DFT results

formula; symmetry; system; functional; remark; result
alpha-quartz SiO2; -; (F_O + Ge_Si) complex, charge 0, spin 1/2, about C1 symmetry, nucleus: Ge with 3 O at 1.75 to 1.77 Å, part of the defect and with the most spin; HSE; the isotropic part lacks core polarization; "isotropic ⁷³Ge hyperfine coupling a -714 MHz; axial ⁷³Ge hyperfine coupling b (A∥ = a + 2b) -21.9 MHz"
amorphous InGaZnO4 of low density (4.75 g/cm³); -; "O atom (bonded to 2 In, 1 Ga and 1 Zn; 3.23 Å from the defect) at an O vacancy (charge 0; the missing O was bonded to 2 Ga and 1 Zn; nearest metals Ga at 2.1 Å, Ga at 2.4 Å, Zn at 2.6 Å, In at 3.6 Å and In at 3.6 Å)"; r²SCAN; "not checked against measurements; a learned potential made the glass; with the core hole its sign may differ"; "initial-state O 1s binding-energy shift (relative to its element's mean in the defect-free film) 0.57 eV; initial-state O 1s binding-energy shift (relative to the same atom without the defect) -0.28 eV"
pristine ruthenium (0001) substrate; -; "Cl atom (bonded to 3 Ru of the surface; one of 2 alike) of the adsorbed product of the step MoO2Cl* → MoO2* + Cl* (earlier: MoO2Cl2 dissociates at its bond to Cl), coverage 0.99 per nm²"; RPBE ΔSCF on r2SCAN+rVV10 geometries; "not checked against measurements; the product may have lower forms"; core-level Cl 2p3/2 binding-energy shift (relative to Cl bonded to Mo in gaseous MoO2Cl2, after adding the adsorbate-free surface's work function) -2.71 eV
pristine monoclinic HfO2(001); -; "surface Hf atom (bonded to 6 O, and to F of the adsorbate; 1.1 Å below the adsorbate-free surface's top heavy atom) beside reacted WF6 (split into F5OW (with O from the slab, on Hf) and F (on Hf)), coverage 0.95 per nm²"; PBEsol ΔSCF on r2SCAN+rVV10 geometries; "its lab check passed, but had no case like this; the surface is metastable, as it has a lower form; other products may be lower; less sure for a transition metal in a compound"; core-level Hf 4f7/2 binding-energy shift (relative to the substrate's own line) -0.13 eV
gas-phase dissociation FeCpH → FeCp + H; -; -; ωB97M-V//ωB97X-D3(BJ); "not checked against measurements; a ground state's spin is unsure"; bond dissociation energy at 0 K 3.28 eV
otherwise adsorbate-free Si(001)-(2×1); -; reaction CH3* + H* → CH4(g) (recombinative desorption) at neighbouring atoms of two dimers in one row (Ge-CH3 and Ge-H), 2.36 nm² cell; transition-state theory on rev-vdW-DF2//r2SCAN+rVV10; "r2SCAN+rVV10 missed its lab check on barriers; the reference surface relaxed to a lower form"; "log10 of the rate constant of crossing the barrier in s⁻¹ (400 °C) -0.9; log10 of the rate constant of crossing the barrier in s⁻¹ (600 °C) 2.3; log10 of the rate constant of crossing the barrier in s⁻¹ (800 °C) 4.3; log10 of the rate constant of crossing the barrier in s⁻¹ (1000 °C) 5.7"
F-substituted, OH-terminated amorphous Al2O3 (rearranged, 0.9 OH nm⁻² replaced); -; 1.11 nm² cell; r2SCAN+rVV10; one patch of a glass that a learned potential made; "highest occupied level of the slab's upper half (relative to vacuum) -6.06 eV; lowest unoccupied level of the slab's upper half (relative to vacuum) -1.82 eV"
(2×1)-reconstructed Si(100) surface with each dimer atom capped by one Cl; -; "surface Cl atom (bonded to C of the adsorbate; 0.7 Å below the adsorbate-free surface's top heavy atom) beside reacted 3-hexyne (turned into C6H10Cl (with Cl from the slab, on Si)), coverage 0.85 per nm²"; r2SCAN ΔSCF on r2SCAN+rVV10 geometries; other products may be lower; core-level Cl 2p3/2 binding energy (from the vacuum level of the adsorbate-free surface, calibrated to one measured line) 205.03 eV
reactant complex (RC) for SiCl3(CH2CH2CH3) + SiF(OH)(OSiH3)2 → SiCl2(CH2CH2CH3)(OSiF(OSiH3)2) + HCl (gas phase); -; "singlet; second reactant: a molecular model of a silanol beside a fluoride; surface modeled: silica"; r2SCAN-D4//ωB97X-D3(BJ); not checked against measurements; enthalpy at 298 K relative to the separated reactants -23.1 kJ/mol
Pt(111) with adsorbed cyclo-CH2CH2CH2CH2CHCH; -; -; RPBE//rev-vdW-DF2; the same calculation in rev-vdW-DF2 missed its lab check; "adsorption energy (negative if bound) -0.24 eV; formation energy (against CH4(g) and H2(g)) 5.78 eV"
isolated neutral Mg–Sc atom pair; -; lowest electronic state found, spin-unrestricted; scalar-relativistic r2SCAN; -; "expectation value of S² (1.6 Å apart) 3.80; expectation value of S² (1.8 Å apart) 1.84; expectation value of S² (2 Å apart) 1.85; expectation value of S² (2.2 Å apart) 3.76; expectation value of S² (2.4 Å apart) 3.76; expectation value of S² (2.6 Å apart) 3.76"
clean (110) surface of molybdenum; -; "reaction Hf(NMe2)4 → C8H23HfN4* + H* (by C-H scission; Hf(NMe2)4 = tetrakis(dimethylamido)hafnium) at a full inhibitor layer of ethanol (bound by EtOH → C2H5O* + ½ H2; 5.9 per nm²), 1.54 nm² cell, gas at 10 Pa"; transition-state theory on optB88-vdW//r2SCAN+rVV10; "not checked against measurements; an unconfirmed saddle; with estimated vibrations"; "Arrhenius activation energy of the reaction from the adsorbed state (250 °C) 1.67 eV; log10 of the rate constant of the reaction from the adsorbed state in s⁻¹ (250 °C) -7.0; log10 of the reverse rate constant in s⁻¹ (250 °C) 5.2; log10 of the reaction probability per collision (250 °C) -18.8"
bixbyite In2O3; Ia-3; Sr on In's site, on the 8a site with 6 O neighbours at a mean 2.18 Å; DD-RSH-CAM; this method missed its lab check on levels; "zero phonon line (electron capture at charge 0) 2.01 eV; relaxation energy (electron capture at charge 0) 1.42 eV; mean phonon energy (electron capture at charge 0) 42 meV; lower bound on the Huang Rhys factor (electron capture at charge 0) 33.6; classical barrier to nonradiative capture (electron capture at charge 0) 0.06 eV"
beta-Si3N4; #176; Er_Si center, charge -1; HSE06 (partly with r2SCAN force constants) + T-matrix; "not checked against measurements; the defect's scattering is probably a little low; a weak resonance can come from the cell's size; this method makes the pure crystal's conductivity far too high"; resonant phonon-scattering frequency 2.3 THz
gas-phase reaction e + SiHF2Br → SiHF2 + Br⁺ + 2e; -; -; r2SCAN-D4//ωB97X-D3(BJ); not checked against measurements; thermochemical threshold energy at 0 K 15.98 eV